Computed values

We ran DFT-r2SCAN on Co<sub>2</sub>Ni<sub>6</sub>Cu<sub>3</sub> in R-3m, #166 and found that its ⟨q<sub>Bader</sub>⟩(Co) is 0.13 e, its ⟨q<sub>Bader</sub>⟩(Ni) is -0.06 e and its ⟨q<sub>Bader</sub>⟩(Cu) is 0.03 e.

When Ta3Mo in Cmmm is calculated with DFT-r2SCAN, the ⟨q<sub>Bader</sub>⟩(Ta) is 0.20 e and the ⟨q<sub>Bader</sub>⟩(Mo) is -0.60 e.

We ran r2SCAN+rVV10 on Ba<sub>3</sub>ZnP<sub>3</sub> in Cmce, #64 and found that its ⟨q<sub>Bader</sub>⟩(Ba) is 1.32 e, its ⟨q<sub>Bader</sub>⟩(Zn) is 0.45 e and its ⟨q<sub>Bader</sub>⟩(P) is -1.47 e.

We ran r2SCAN+U on AgMn2PaO6 in R3 and found that its ⟨q<sub>Bader</sub>⟩(Ag) is 0.71 e, its ⟨q<sub>Bader</sub>⟩(Mn) is 1.79 e, its ⟨q<sub>Bader</sub>⟩(Pa) is 2.91 e and its ⟨q<sub>Bader</sub>⟩(O) is -1.20 e.